DFT results

compound	system	method	remark	shift of the onset of the O K-edge absorption (relative to the same atom without the defect) [eV]	shift of the centroid of the O K-edge absorption (relative to the same atom without the defect) [eV]
amorphous Ga-Zn-O with Ga:Zn = 5:1	O atom (neighbours Ga at 1.85 Å (which has 4 O), Ga at 1.96 Å (4 O), Zn at 2.01 Å (4 O), Ga at 2.25 Å (5 O); 3.12 Å from the defect) at an O vacancy (charge +2; the missing O was bonded to 1 Ga and 2 Zn; nearest metals Ga at 2.3 Å, Zn at 2.9 Å, Ga at 2.9 Å, Zn at 2.9 Å and Ga at 3.3 Å)	r2SCAN with half a core hole	such values missed their lab check; a learned potential made the glass	-0.09	0.19